Calculated properties

With AFQMC on cohesion (against r2SCAN), we obtain for CaMgF4 (Cmc2_1, #36) a correction by AFQMC to the cohesive energy of -0.09 eV per atom.

Calculations on PbO (P4/nmm, #129) with AFQMC on cohesion (against r2SCAN) yield a correction by AFQMC to the cohesive energy of 0.21 eV per atom.

With AFQMC on cohesion (against r2SCAN), we obtain for Sc4C3 (I-43d, #220) a correction by AFQMC to the cohesive energy of -0.15 eV per atom.

Calculations on K2NaAs (P6_3/mmc, #194) with AFQMC on cohesion (against r2SCAN+rVV10) yield a correction by AFQMC to the cohesive energy of -0.14 eV per atom.

With AFQMC on cohesion (against r2SCAN), we obtain for KAsO2 (Cc) a correction by AFQMC to the cohesive energy of 0.03 eV per atom.

With AFQMC on cohesion (against r2SCAN), we obtain for SrCu2GeS4 (I-42m, #121) a correction by AFQMC to the cohesive energy of 0.00 eV per atom.

Calculations on Ca2NH (R-3m) with AFQMC on cohesion (against r2SCAN) yield a correction by AFQMC to the cohesive energy of -0.20 eV per atom.

Calculations on tetragonal CaTiO3 (I4/mcm, #140) with AFQMC on cohesion (against r2SCAN) yield a correction by AFQMC to the cohesive energy of -0.14 eV per atom.